amorphous mixed oxide of indium, gallium and zinc in the atomic proportions 4:2:3, Ga atom (bonded to 5 O; to 4 O without the defect; 3.45 Å from the defect) at an O vacancy holding one H (charge +1; as H on metal; the missing O was bonded to 2 In and 1 Zn; nearest metals In at 2.0 Å, Zn at 2.1 Å, In at 2.1 Å, Ga at 3.5 Å and In at 3.5 Å)
functional: HSE06 on r²SCAN geometries
remark: such values missed their lab check; a learned potential made the glass; the sign means little, as η is near 1
quadrupole coupling C_Q of ⁷¹Ga: 18.1 MHz

gas-phase reaction Ru(C6H6)(chd) → Ru(C6H6) + chd, chd: 1,3-cyclohexadiene
functional: a collision-limit estimate on r²SCAN-D4//PBE0-D3(BJ)
remark: not checked against measurements
log10 of an upper bound on the high-pressure rate constant in s⁻¹ (200 °C): -19.3
log10 of an upper bound on the high-pressure rate constant in s⁻¹ (300 °C): -12.4
log10 of an upper bound on the high-pressure rate constant in s⁻¹ (400 °C): -7.6

otherwise H-covered Si(001)-2×1, band of the Si-H stretch of SiH2 bonded to two Si (the lower in wavenumber of 2 such; one mode per cell) at the reacting site before the step Cl* + H* → HCl(g) (with one atom from each of two neighbouring top atoms that aren't dimerised (SiH-Cl and SiH-H); each site atom also has an outer H), 2.4 nm² cell
functional: r²SCAN+rVV10
harmonic wavenumber: 2165 cm-1
anharmonic wavenumber (Morse estimate): 2086 cm-1
harmonic wavenumber with D in place of H: 1553 cm-1

non-crystalline In₂O₃, In atom (bonded to 5 O at 2.09 to 2.17 Å) (the higher in coupling of 2 such), melt-quench model no. 3, without defects
functional: LAK on r²SCAN geometries
remark: such values missed their lab check, which had only other elements; a learned potential made the glass
quadrupole coupling C_Q of ¹¹⁵In: 127 MHz

the gas-phase dissociative electron attachment e⁻ + MoF2Cl → MoFCl⁻ + F
functional: B2GP-PLYP-D3(BJ)//ωB97X-D3(BJ)
remark: not checked against measurements
thermochemical threshold energy at 0 K: 3.44 eV

TaPd (P4/nmm), r2SCAN structure
functional: r²SCAN
product ρλ of resistivity and mean free path (constant mean free path, along a): 10.0 ×10⁻¹⁶ Ω m²
product ρλ of resistivity and mean free path (constant mean free path, along c): 20.5 ×10⁻¹⁶ Ω m²
product ρλ of resistivity and mean free path (constant mean free path, from the conductivity's mean over directions): 12.1 ×10⁻¹⁶ Ω m²

amorphous InGaZnO4 of low density (4.75 g/cm³), O atom (bonded to 1 In, 1 Ga and 1 Zn; 3.17 Å from the defect) at an O vacancy holding one H (charge +1; as H on metal; the missing O was bonded to 2 In and 1 Ga; nearest metals Ga at 1.7 Å, In at 2.0 Å, In at 2.4 Å, Ga at 3.3 Å and Zn at 3.8 Å)
functional: r²SCAN
remark: not checked against measurements; a learned potential made the glass; without the cell's charged background, about 0.2 eV higher per unit of positive charge; with the core hole its sign may differ
initial-state O 1s binding-energy shift (relative to its element's mean in the defect-free film): 0.61 eV
initial-state O 1s binding-energy shift (relative to the same atom without the defect): 0.37 eV

hexagonal gallium nitride, interstitial O (Oᵢ), q = -2
functional: GGA-PBEsol
distance from O to Ga (the 3 nearest Ga): 1.89 Å
stretching force constant between O and Ga (the 3 nearest Ga): 8.7 eV/Å²
distance from O to N (the 3 nearest N): 2.35 Å
stretching force constant between O and N (the 3 nearest N): 7.7 eV/Å²
distance from O to Ga (the 4th to 6th nearest Ga): 2.49 Å
stretching force constant between O and Ga (the 4th to 6th nearest Ga): -1.6 eV/Å²

reaction cyclo[CH2CH2CH2CH2CH2CH]* → cyclo[CH2CH2CH2CH2CHCH]* + H* on Si-terminated hexagonal MoSi2(10-11)
functional: rev-vdW-DF2
C-H distance in the transition state (breaking bond): 1.80 Å
magnitude of the transition state's imaginary frequency (rigid slab): 595 cm-1
net Bader charge on the adsorbate in the transition state: -0.55 e
zero-point correction to the forward barrier: -0.22 eV

GaAs (gallium arsenide) (F4̄3m), boron replacing gallium at the intrinsic stacking fault on the (111) plane, q = 0
functional: PBEsol on rescaled r²SCAN geometries (VASP)
remark: not checked against measurements
segregation energy (on the site nearest the fault plane, negative if bound): 0.031 eV
segregation energy (on the lowest site near the fault, negative if bound): -0.011 eV

amorphous mixed oxide of indium, gallium and zinc in the atomic proportions 3:1:2, In atom (bonded to 6 O; 3.94 Å from the defect) at interstitial H (charge -1; as a hydroxyl; nearest metals Ga at 2.5 Å, In at 2.8 Å, Zn at 2.8 Å, Zn at 3.2 Å and Ga at 3.3 Å)
functional: r²SCAN
remark: such values missed their lab check, which had only other elements; a learned potential made the glass; it may ionize in a larger cell; metals trap two of the electrons, and in HSE06 such forms are almost never as stable as charge +1
quadrupole coupling C_Q of ¹¹⁵In: 249 MHz
field-gradient asymmetry η: 0.70

monoclinic hafnium oxide, Ca replacing Hf (Ca_Hf), global-minimum configuration found for each charge state
functional: r²SCAN
remark: a doubtful state; not checked against measurements
relaxation volume (charge 0): 5.8 Å³
slope of the formation energy with tensile biaxial strain in the (001) plane (charge 0): -140 meV/%
slope of the formation energy with tensile strain under uniaxial stress along [100] (charge 0): -53 meV/%

W (tungsten) (Im3̄m), hop of a single Sb impurity into an adjacent W vacancy, jump distance 2.74 Å, fractional displacement (0.5, 0.5, 0.5)
functional: LAK + a wind-force scattering model
remark: the same calculation in r2SCAN missed its lab check; its sign is often wrong in transition metals
electron-wind coefficient K, the wind's effective charge times the resistivity (negative if pushed along the electron flow) (current along the jump): 49 μΩ cm

vacuum-separated Hf₀.₅Zr₀.₅O₂ (112) slab containing 8 cation planes and constructed from the tetragonal structure (space group P42/nmc), indexed with a = 3.6 Å, b = 3.6 Å, c = 5.2 Å, alternating Hf/Zr layers, coverage of 3 NH₃ per 37 Å² surface cell on each side
functional: LDA on r²SCAN+rVV10 geometries
remark: not checked against measurements; it may have no barrier to the lower form; rough, as the bare film leaves this phase; only metastable
energy change from the bare film (per NH3 taken up, negative if favorable): -1.115 eV

strontium-doped Hf₀.₅Zr₀.₅O₂ in the polar Pca2_1 phase, Sr on 3.12% of cation sites with compensating V_O on 1.56% of O sites, biaxially strained (0%) (111) film, one Zr₁₆Hf₁₅SrO₆₃ special quasi-random supercell, monodomain state, direction 1 the long axis and direction 3 the polar axis, with P measured from fluorite
functional: r²SCAN
remark: not checked against measurements
piezoelectric constant d33,f of a clamped film (along its normal): -2.87 pm/V

Si0.5Ge0.5(100)-(2×1), with one H on each dimer atom, C atom (in C5H11O2; bonded to 3 H and C; one of 3 alike) of reacted tBuCOOH (turned into C5H11O2 (with H from the slab, on Si)), coverage 0.82 per nm²
functional: HSE06 ΔSCF on r²SCAN+rVV10 geometries
remark: one random arrangement of the alloy; other products may be lower
core-level C 1s binding energy (from the vacuum level of the adsorbate-free surface, calibrated to one measured line): 289.72 eV